- CsRbSrCaAs2 (#25): r2SCAN+D3(BJ) (remark: doubtful: it includes the strain energy of another functional's geometry) enthalpy of mixing ΔH_mix from the P-4m2 end members Rb2SrCaAs2 and Cs2SrCaAs2 3.628 meV per atom
- Cd6Zn2SSe7 (#156), +4.5% biaxial strain in the (0001) plane, other dimensions held: r2SCAN theoretical bandgap energy 1.0 eV
- Zr4AuCu (#97): EAM (force field) elastic stiffness constant C11 112.9 GPa, elastic stiffness constant C12 117.6 GPa, elastic stiffness constant C13 93.99 GPa, elastic stiffness constant C33 150.0 GPa, elastic stiffness constant C44 30.59 GPa
- Ca3Ag2 (#71): PET-OMAD-S (machine-learned potential) heat of formation -0.2 eV atom⁻¹
- RhCuAl4 (P4/mcc): PET-MAD-S 1.6 (machine-learned potential) atomic volume 15 A^3/atom
- Ru7Cu (#225): PBEsol intrinsic resistivity at 300 K 24 μΩ cm
- Ga3AlSb3N (#25): r2SCAN+rVV10 electronic DOS in a window of about ±0.2 eV centered on the Fermi energy 0.087 states/eV per atom
- BaMoPO6 (#149): PBEsol+U+SOC (remark: not the ground state) net spin moment 0.1 μB per atom
- BaAuGa2Si (#107): r2SCAN D_calc 7.590 g/cm³, average nearest-neighbor distance 2.765 angstrom, cell length a 4.526 angstrom, lattice parameter c 10.72 angstrom, average Ga-site bond length (4 nearest neighbors) 2.662 angstrom
- CaMgAu2Si (#119): HSE06 (remark: doubtful: it includes the strain energy of another functional's geometry) heat of formation -0.5 eV atom⁻¹
- cotunnite HfO2 (Pnma), +1.2% biaxial strain in the (001) plane: PET-MAD-S 1.6 (machine-learned potential) strain energy per atom 3.888 meV per atom, direction-averaged in-plane stress σ_ip (positive for tension) 5.140 GPa
- Zn2Sc2Zr (#139): AM05 heat of formation -0.2 eV atom⁻¹
- KTaN2 (#122): PBEsol static dielectric constant ε_0 12
- Ti4AuAsC2 (#187), on the lattice of Ti4AuAsN2: OFR2 electronic DOS in a window of about ±0.2 eV centered on the Fermi energy 0.689 states/eV per atom
- HgZn3O4 (#115): HSE06 theoretical minimum direct energy gap 1.062 eV, reciprocal of the direction-averaged inverse hole effective mass 0.505 m_0
- alpha′-Ag3In (Pm-3m), -1% uniaxial strain along [111]: AM05 (remark: doubtful: the k-mesh, or the interpolation on it, may be too coarse) strain energy per atom 0.235 meV per atom, σ_uniaxial (tensile > 0) -0.637 GPa
- Mg6ZnO7 (#166): PBEsol heat of formation -2.6 eV atom⁻¹
- Ga3PAsSb (#44): MS-PBEl reciprocal of the direction-averaged inverse hole effective mass 0.086 m_0
- LaYPd4Al2 (P-6m2): PBEsol atomic volume 19 A^3/atom
- Ba2SrMn2O8 (R-3m): PBEsol+U highest spin magnetic moment among all atomic sites 1.853 Bohr magnetons
- Fe4AlGe3 (#229): r2SCAN atomic volume 11 A^3/atom
- Ba3Sr (Fm-3m): PBEsol intrinsic resistivity at 300 K 50 μΩ cm
- GaAlAs2 (#25): PBEsol heat of formation -0.4 eV atom⁻¹
- LaIrAl (#189): SevenNet-0 (machine-learned potential) minimum optical phonon frequency ω_min at the Γ point (imaginary modes negative) 64.64 1/cm